Calculated properties

Ir migration in bulk fcc Rh | DFT-PBEsol (remark: the same calculation in r2SCAN missed its lab check) | energy difference between substitutional Ir and the most stable state of Ir there: 0.00 eV | excess energy of the Ir_Rh–V_Rh defect complex over the most favorable Ir state there: 2.02 eV